Computed values

WC gives CdSnS2 (I4/mcm) a mean density of states in a window of roughly ±0.4 eV centred on EF of 0.340 states/eV per atom.
DFT (PBEsol) predicts that the tantalum molybdenum nitride TaMoN2 (C2/m) (-0.8% uniaxial deformation along [010]) has a mean density of states in a window of roughly ±0.4 eV centred on EF of 0.378 states/eV per atom.
DFT-LDA gives NbReS2Te2 (Pmn21) (-1.2% equibiaxial strain in (001)) a mean density of states in a window of roughly ±0.4 eV centred on EF of 0.373 states/eV per atom, an elastic strain energy of 3.320 meV atom⁻¹ and an average of the two in-plane principal stresses (tension taken as positive) of -2.288 GPa.
DFT (PBEsol) gives W3O (P-31c) a mean density of states in a window of roughly ±0.4 eV centred on EF of 0.695 states/eV per atom.
AM05 gives the molybdenum ruthenium platinum silicide MoRuPt4Si6 (Pm) a mean density of states in a window of roughly ±0.4 eV centred on EF of 0.290 states/eV per atom.
DFT (PBEsol) gives the platinum mercury lead silicide Pt10HgPbSi2 (Pmmm) (-1% equibiaxial strain in (100)) a mean density of states in a window of roughly ±0.4 eV centred on EF of 0.442 states/eV per atom, an elastic strain energy of 2.331 meV atom⁻¹ and an average of the two in-plane principal stresses (tension taken as positive) of -2.265 GPa.
WC predicts that L10 PtNi (P4/mmm) has a mean density of states in a window of roughly ±0.4 eV centred on EF of 1.737 states/eV per atom.
MS2 predicts that the W-Mo-Al compound WMoAl10 (P312) (P = 12 GPa) has a mean density of states in a window of roughly ±0.4 eV centred on EF of 0.161 states/eV per atom.
optB88-vdW gives Re2S3Se (P-6m2) a mean density of states in a window of roughly ±0.4 eV centred on EF of 0.791 states/eV per atom.
r2SCAN meta-GGA predicts that KCo2Zn9 (P6/mmm) has a mean density of states in a window of roughly ±0.4 eV centred on EF of 0.513 states/eV per atom.
DFT (PBEsol) gives the Fe-Co-Pt-Ni compound Fe6Co6PtNi (P4mm) a mean density of states in a window of roughly ±0.4 eV centred on EF of 0.910 states/eV per atom, a degree of spin polarisation around EF of -61.32 % and a largest single-site spin moment (m_max) of 2.766 μB.
WC+SOC predicts that Bi (P4/nmm) has a mean density of states in a window of roughly ±0.4 eV centred on EF of 0.570 states/eV per atom.
WC predicts that the hafnium tungsten cobalt silicide HfWCo2Si2 (Pmc21) has a mean density of states in a window of roughly ±0.4 eV centred on EF of 0.529 states/eV per atom.
DFT (PBE) predicts that RhCo (P4/mmm) (remark: doubtful: a missing or small moment may come from starting with too little spin, or none) has a mean density of states in a window of roughly ±0.4 eV centred on EF of 1.742 states/eV per atom.
DFT (PBEsol) gives β-Cu2P2O7 (+1% equibiaxial strain in (100)) (remark: not the ground state) a mean density of states in a window of roughly ±0.4 eV centred on EF of 0.184 states/eV per atom, a degree of spin polarisation around EF of -16.48 %, a largest single-site spin moment (m_max) of 0.593 μB, an elastic strain energy of 0.969 meV atom⁻¹ and an average of the two in-plane principal stresses (tension taken as positive) of 1.758 GPa.
DFT (PBE) gives the Ti-Zn compound TiZn2 (P63/mmc) (-1.5% axial strain along [11-20] at fixed cross-section) a mean density of states in a window of roughly ±0.4 eV centred on EF of 0.668 states/eV per atom, a degree of spin polarisation around EF of -12.11 %, a largest single-site spin moment (m_max) of 0.887 μB, an elastic strain energy of 2.520 meV atom⁻¹ and a σ (uniaxial, tension positive) of -3.170 GPa.
SCAN gives Si6Ge5Sn (P3m1) a mean density of states in a window of roughly ±0.4 eV centred on EF of 0.063 states/eV per atom.
r2SCAN meta-GGA gives the hafnium zirconium nitride HfZr3N4 (C2/m) (-2.4% uniaxial deformation along [100]) a mean density of states in a window of roughly ±0.4 eV centred on EF of 0.289 states/eV per atom.
r2SCAN meta-GGA predicts that the barium tantalum titanium oxide Ba3TaTi2O9 (P4/mmm) (+2% equibiaxial strain in (001)) has a mean density of states in a window of roughly ±0.4 eV centred on EF of 0.200 states/eV per atom, an elastic strain energy of 10.95 meV atom⁻¹ and an average of the two in-plane principal stresses (tension taken as positive) of 6.708 GPa.
DFT (PBE) gives Ti2SiGe3 (C222) (+2% equibiaxial strain in (001)) (remark: doubtful: the average over energy may be far from the value at the Fermi level itself, and can even change the other way) a mean density of states in a window of roughly ±0.4 eV centred on EF of 0.360 states/eV per atom.
AM05 gives the Li-Sn compound Li13Sn5 (P-3m1) (P = 6 GPa) a mean density of states in a window of roughly ±0.4 eV centred on EF of 0.170 states/eV per atom.
DFT (PBE) gives the rubidium yttrium chromium oxide RbYCr2O6 (P4/mmm) (spin-restricted) a mean density of states in a window of roughly ±0.4 eV centred on EF of 0.637 states/eV per atom and an E − E(FM start) of 340.1 meV per Cr atom.
WC gives the Ca-Mg-Y compound CaMg4Y (P-6m2) (+0.8% equibiaxial strain in (0001)) a mean density of states in a window of roughly ±0.4 eV centred on EF of 0.832 states/eV per atom, an elastic strain energy of 0.838 meV atom⁻¹ and an average of the two in-plane principal stresses (tension taken as positive) of 0.636 GPa.
PBE+D3(BJ) gives the tungsten rhenium sulfide WReS4 (P-3m1) (remark: doubtful) a mean density of states in a window of roughly ±0.4 eV centred on EF of 0.442 states/eV per atom.